DFT results

PET-MAD-S 1.6 (machine-learned potential) predicts that TlSe-type InGaTe2 (I4/mcm) has a volume of 30.8 Å³ per atom.